{"compound": "europium telluride (EuTe)", "space_group": "No. 225", "system": "(001) slab, 15.9 Å slab", "method": "DFT (LDA)", "largest spin moment on one atom [μB]": 6.803}
{"compound": "CaF2", "space_group": "Fm-3m", "system": "Ag substituting for Ca, 1 in 8", "method": "PBE+D4", "net spin moment of the cell [μB]": 1, "largest spin moment on one atom [μB]": 0.600}
{"compound": "gallium aluminum nitride (Ga5AlN6)", "space_group": "No. 157", "method": "HSE06@PBE", "calculated band gap [eV]": 3.57}
{"compound": "ScZr intermetallic", "space_group": "No. 156", "system": "substitutional W impurity at the Sc site (site 2 of 5), 5% W doping", "method": "DFT-r2SCAN", "lattice constant a [Å]": 3.265, "lattice constant c [Å]": 25.70, "mean distance from the doped site to its 12 nearest neighbours [Å]": 3.154, "change in volume per atom [%]": -1.484}